AgCu4F8 (C2/m), neutral F vacancy (site 2 of 3), 26-atom cell; DFT (r2SCAN); electronic DOS in a window of about ±0.4 eV centered on the Fermi energy: 0.337 states/eV per atom; spin polarization near the Fermi level: -99.91 %; net spin magnetisation per cell: 5 μ_B; largest atomic spin magnetic moment: 0.642 μ_B
CrTaB₄ (P6/mmm, no. 191), Ti_Cr, substitution level 1/4; PBEsol+SOC; electronic DOS in a window of about ±0.4 eV centered on the Fermi energy: 0.375 states/eV per atom; net spin magnetisation per cell: 4.746 μ_B; largest atomic spin magnetic moment: 1.587 μ_B; maximum absolute local orbital moment: 0.005 μ_B
CuMgCa (P2₁/c, no. 14), In_Mg, substitution level 1/8; r2SCAN+SOC; electronic DOS in a window of about ±0.4 eV centered on the Fermi energy: 0.523 states/eV per atom
Co₅Zr (F-43m, no. 216), neutral V_Co (16-fold site), 24 atoms per supercell; DFT (PBEsol); electronic DOS in a window of about ±0.4 eV centered on the Fermi energy: 1.379 states/eV per atom; spin polarization near the Fermi level: -59.41 %; net spin magnetisation per cell: 22.82 μ_B; largest atomic spin magnetic moment: 1.685 μ_B